## (10-10) 180° domain wall in wurtzite CdS, zigzag IDB*, +3% biaxial strain in the c-plane
r2SCAN+rVV10 results
mean Cd bond length inside a domain: 2.562 Å
mean bond distance around Cd atoms at the domain wall: 2.564 Å
avg. Cd bond length, DW migration TS: 2.603 Å